1. the gas-phase reaction Ti(OH)(OMe)3 → Ti(OH)(OMe)2 + OMe: a collision-limit estimate on PBE0-D3(BJ) (remark: not checked against measurements) upper limit of log10 k∞ (k∞ in s⁻¹) at 200 °C -21.8, upper limit of log10 k∞ (k∞ in s⁻¹) at 300 °C -14.5, upper limit of log10 k∞ (k∞ in s⁻¹) at 400 °C -9.5
2. gas-phase reaction TaF4(OSiMe3) → TaF4 + OSiMe3: a collision-limit estimate on PBE0-D3(BJ) (remark: not checked against measurements) upper limit of log10 k∞ (k∞ in s⁻¹) at 200 °C -37.3, upper limit of log10 k∞ (k∞ in s⁻¹) at 300 °C -27.4, upper limit of log10 k∞ (k∞ in s⁻¹) at 400 °C -20.5
3. the gas-phase reaction Ti(C5Me5)(NH2)3 → Ti(C5Me5)(NH2)2 + NH2: a collision-limit estimate on ωB97M-V//PBE0-D3(BJ) (remark: not checked against measurements) upper limit of log10 k∞ (k∞ in s⁻¹) at 200 °C -15.3, upper limit of log10 k∞ (k∞ in s⁻¹) at 300 °C -9.4, upper limit of log10 k∞ (k∞ in s⁻¹) at 400 °C -5.3
4. gas-phase reaction ReI4 → ReI3 + I: a collision-limit estimate on ωB97M(2)//PBE0-D3(BJ) (remark: not checked against measurements; a ground state's spin is unsure) upper limit of log10 k∞ (k∞ in s⁻¹) at 200 °C -6.9, upper limit of log10 k∞ (k∞ in s⁻¹) at 300 °C -2.7, upper limit of log10 k∞ (k∞ in s⁻¹) at 400 °C 0.3
5. the gas-phase reaction GeMe3(nPr) → GeMe3 + nPr: a collision-limit estimate on CCSD(T)//PBE0-D3(BJ) (remark: not checked against measurements) upper limit of log10 k∞ (k∞ in s⁻¹) at 200 °C -16.4, upper limit of log10 k∞ (k∞ in s⁻¹) at 300 °C -10.1, upper limit of log10 k∞ (k∞ in s⁻¹) at 400 °C -5.6
6. gas-phase reaction Ti(nPr)4 → Ti(nPr)3 + nPr: a collision-limit estimate on CCSD(T)//PBE0-D3(BJ) (remark: not checked against measurements) upper limit of log10 k∞ (k∞ in s⁻¹) at 200 °C -9.0, upper limit of log10 k∞ (k∞ in s⁻¹) at 300 °C -4.0, upper limit of log10 k∞ (k∞ in s⁻¹) at 400 °C -0.4
7. gas-phase reaction SnCl3(NC4H8) → SnCl3 + NC4H8, NC4H8: pyrrolidino: a collision-limit estimate on r²SCAN-D4//PBE0-D3(BJ) (remark: not checked against measurements) upper limit of log10 k∞ (k∞ in s⁻¹) at 200 °C -3.4, upper limit of log10 k∞ (k∞ in s⁻¹) at 300 °C 0.7, upper limit of log10 k∞ (k∞ in s⁻¹) at 400 °C 3.5
8. the gas-phase reaction NbF5(NMe3) → NbF5 + NMe3: a collision-limit estimate on ωB97M(2)//PBE0-D3(BJ) (remark: not checked against measurements) upper limit of log10 k∞ (k∞ in s⁻¹) at 200 °C 3.6, upper limit of log10 k∞ (k∞ in s⁻¹) at 300 °C 6.1, upper limit of log10 k∞ (k∞ in s⁻¹) at 400 °C 7.8
9. gas-phase reaction Ni(PF3)4 → Ni(PF3)3 + PF3: a collision-limit estimate on ωB97M-V//PBE0-D3(BJ) (remark: not checked against measurements) upper limit of log10 k∞ (k∞ in s⁻¹) at 200 °C 6.0, upper limit of log10 k∞ (k∞ in s⁻¹) at 300 °C 8.7, upper limit of log10 k∞ (k∞ in s⁻¹) at 400 °C 10.6
10. gas-phase reaction B(OtBu)3 → B(OtBu)2 + OtBu: a collision-limit estimate on PBE0-D3(BJ) (remark: not checked against measurements) upper limit of log10 k∞ (k∞ in s⁻¹) at 200 °C -37.0, upper limit of log10 k∞ (k∞ in s⁻¹) at 300 °C -26.7, upper limit of log10 k∞ (k∞ in s⁻¹) at 400 °C -19.6
11. the gas-phase reaction [In(SH)3]2 → 2 In(SH)3: a collision-limit estimate on PBE0-D3(BJ) (remark: not checked against measurements) upper limit of log10 k∞ (k∞ in s⁻¹) at 200 °C 5.1, upper limit of log10 k∞ (k∞ in s⁻¹) at 300 °C 7.5, upper limit of log10 k∞ (k∞ in s⁻¹) at 400 °C 9.2
12. gas-phase reaction SiH2F2 → SiH2F + F: a collision-limit estimate on CCSD(T)//PBE0-D3(BJ) (remark: not checked against measurements) upper limit of log10 k∞ (k∞ in s⁻¹) at 200 °C -55.7, upper limit of log10 k∞ (k∞ in s⁻¹) at 300 °C -42.9, upper limit of log10 k∞ (k∞ in s⁻¹) at 400 °C -33.9
13. the gas-phase reaction GeCl3(OMe) → GeCl3 + OMe: a collision-limit estimate on ωB97M-V//PBE0-D3(BJ) (remark: not checked against measurements) upper limit of log10 k∞ (k∞ in s⁻¹) at 200 °C -19.5, upper limit of log10 k∞ (k∞ in s⁻¹) at 300 °C -12.8, upper limit of log10 k∞ (k∞ in s⁻¹) at 400 °C -8.1
14. gas-phase reaction CF2Cl2 → CFCl2 + F: a collision-limit estimate on ωB97M-V//PBE0-D3(BJ) (remark: not checked against measurements) upper limit of log10 k∞ (k∞ in s⁻¹) at 200 °C -35.0, upper limit of log10 k∞ (k∞ in s⁻¹) at 300 °C -25.7, upper limit of log10 k∞ (k∞ in s⁻¹) at 400 °C -19.2
15. gas-phase reaction ZnCl2(NH2Me) → ZnCl2 + MeNH2: a collision-limit estimate on PBE0-D3(BJ) (remark: not checked against measurements) upper limit of log10 k∞ (k∞ in s⁻¹) at 200 °C 5.9, upper limit of log10 k∞ (k∞ in s⁻¹) at 300 °C 7.7, upper limit of log10 k∞ (k∞ in s⁻¹) at 400 °C 9.0
16. gas-phase reaction Hf(OMe)3(OtBu) → Hf(OMe)2(OtBu) + OMe: a collision-limit estimate on r²SCAN-D4//PBE0-D3(BJ) (remark: not checked against measurements) upper limit of log10 k∞ (k∞ in s⁻¹) at 200 °C -30.5, upper limit of log10 k∞ (k∞ in s⁻¹) at 300 °C -21.6, upper limit of log10 k∞ (k∞ in s⁻¹) at 400 °C -15.3
17. the gas-phase reaction AsMe2(NH2) → AsMe2 + NH2: a collision-limit estimate on CCSD(T)//PBE0-D3(BJ) (remark: not checked against measurements) upper limit of log10 k∞ (k∞ in s⁻¹) at 200 °C -13.4, upper limit of log10 k∞ (k∞ in s⁻¹) at 300 °C -8.0, upper limit of log10 k∞ (k∞ in s⁻¹) at 400 °C -4.2
18. the gas-phase reaction Rh(acnac)3 → Rh(acnac)2 + acnac, acnac: 4-methylamino-3-penten-2-onato: a collision-limit estimate on PBE0-D3(BJ) (remark: not checked against measurements) upper limit of log10 k∞ (k∞ in s⁻¹) at 200 °C -7.7, upper limit of log10 k∞ (k∞ in s⁻¹) at 300 °C -2.5, upper limit of log10 k∞ (k∞ in s⁻¹) at 400 °C 1.1
19. gas-phase reaction BCl2I → BClI + Cl: a collision-limit estimate on ωB97M(2)//PBE0-D3(BJ) (remark: not checked against measurements) upper limit of log10 k∞ (k∞ in s⁻¹) at 200 °C -36.9, upper limit of log10 k∞ (k∞ in s⁻¹) at 300 °C -27.5, upper limit of log10 k∞ (k∞ in s⁻¹) at 400 °C -20.9
20. gas-phase reaction Ca(mmp)2 → Ca(mmp) + mmp, mmp: 1-methoxy-2-methyl-2-propoxo: a collision-limit estimate on ωB97M(2)//PBE0-D3(BJ) (remark: not checked against measurements) upper limit of log10 k∞ (k∞ in s⁻¹) at 200 °C -30.1, upper limit of log10 k∞ (k∞ in s⁻¹) at 300 °C -21.2, upper limit of log10 k∞ (k∞ in s⁻¹) at 400 °C -15.0
21. gas-phase reaction GeCl3(hfac) → GeCl3 + hfac, hfac: hexafluoroacetylacetonato: a collision-limit estimate on CCSD(T)//PBE0-D3(BJ) (remark: not checked against measurements) upper limit of log10 k∞ (k∞ in s⁻¹) at 200 °C -12.5, upper limit of log10 k∞ (k∞ in s⁻¹) at 300 °C -6.7, upper limit of log10 k∞ (k∞ in s⁻¹) at 400 °C -2.6
22. gas-phase reaction ScCp2(vinyl) → ScCp2 + vinyl: a collision-limit estimate on ωB97M(2)//PBE0-D3(BJ) (remark: not checked against measurements) upper limit of log10 k∞ (k∞ in s⁻¹) at 200 °C -15.0, upper limit of log10 k∞ (k∞ in s⁻¹) at 300 °C -9.0, upper limit of log10 k∞ (k∞ in s⁻¹) at 400 °C -4.8
23. gas-phase reaction SeHMe → SeMe + H: a collision-limit estimate on CCSD(T)//PBE0-D3(BJ) (remark: not checked against measurements) upper limit of log10 k∞ (k∞ in s⁻¹) at 200 °C -18.9, upper limit of log10 k∞ (k∞ in s⁻¹) at 300 °C -12.8, upper limit of log10 k∞ (k∞ in s⁻¹) at 400 °C -8.5
24. gas-phase reaction [WO2Cl2]2 → 2 WO2Cl2: a collision-limit estimate on ωB97M(2)//PBE0-D3(BJ) (remark: not checked against measurements; at the collision or kT/h limit) upper limit of log10 k∞ (k∞ in s⁻¹) at 200 °C 13.0